amorphous SiO₂ film surface with an areal OH density of 4.1/nm², reaction [C4H12NSi]* + Mo(MeCp)(CO)2(NO) → [C4H12NSi]Mo(MeCp)(CO)(NO)* + CO (Mo(MeCp)(CO)2(NO) = dicarbonyl(methylcyclopentadienyl)(nitrosyl)molybdenum) at a full inhibitor layer of bis(dimethylamino)dimethylsilane (bound by SiMe2(NMe2)2 + H* → SiC4H12N* + C2H7N; 2.1 per nm²), slab cell with a surface area of 1.45 nm² by r²SCAN+rVV10 (remark: an unconfirmed saddle; one patch of a glass that a learned potential made; the slab has a lower form) → Mo–N distance of the forming or breaking bond in the activated complex 2.68 angstrom, Mo–C distance of the forming or breaking bond in the activated complex 2.42 angstrom